Simulation summary

compound  system  method  remark  result
Ga vacancy near the pseudomorphic Al0.25Ga0.75N/GaN(0001) interface  depth 3.6 Å in GaN, interface 1 = Ga-polar (0001) GaN meeting Al0.25Ga0.75N, 4 N nearest neighbours  TASK  one site in one model; a metastable level in HSE06; a broken-symmetry spin state; the same calculation in HSE06 missed its lab check  ε(+1/0) − E_VBM, GaN 0.07 eV
missing oxygen atom with 2 added hydrogen atoms near the GaN(0001)/Al2O3 interface  GaN(0001)/a-Al2O3, Ga face, interface 1, distance 0.8 Å into a-Al2O3  TASK  one site in one model; the same calculation in HSE06 missed its lab check  ε(+2/0) − E_VBM, GaN 1.74 eV
N vacancy near the interface of SiO2 on the polar faces of GaN  depth 5.9 Å in GaN, interface 2 = N-polar (000-1) GaN meeting SiO2, 4 Ga nearest neighbours  TASK  one site in one model; one charge is only metastable; the same calculation in HSE06 missed its lab check  ε(+2/+1) − E_VBM, GaN -0.05 eV
V_O defect in the interface region of Al2SiO5 on GaN(0001)  3.3 Å from interface 1 into the amorphous Al2SiO5, Ga-polar (0001) GaN/Al2SiO5 interface, site with 2 Al + 1 Si neighbours  HISS  one site in one model; one charge is only metastable; includes a wider rearrangement of the stack; not converged with the cell's size; a lower structure may be missing; the same calculation in HSE06 missed its lab check  ε(+2/+1) − E_VBM, GaN 4.98 eV
nitrogen-vacancy–fluorine complex near the interface of Si3N4-capped polar GaN  GaN(000-1)/a-Si3N4, N face, interface 2, distance 1.4 Å into a-Si3N4  r2SCAN  one site in one model; the same calculation in HSE06 missed its lab check  ε(+2/0) − E_VBM, GaN 1.26 eV
near-interface H interstitial at HfO2 on GaN(0001)  N-face (000-1) GaN against HfO2, interface 2, 2.4 Å into the GaN, neighbours 1 N (charge +1) or 3 Ga (charge -1)  TASK  one site in one model; one charge is only metastable; its depth differs with its charge; the same calculation in HSE06 missed its lab check  ε(+1/0) − E_VBM, GaN 5.15 eV
Ga vacancy near the pseudomorphic Al0.5Ga0.5N/GaN(0001) interface  1.6 Å deep in GaN from interface 2, the N-polar (000-1) face of GaN in contact with Al0.5Ga0.5N, 4-fold N coordinated  HISS  one site in one model; a metastable level in HSE06; the defect moves or rebonds away from this site; not converged with the cell's size; the same calculation in HSE06 missed its lab check  ε(+3/+2) − E_VBM, GaN 1.33 eV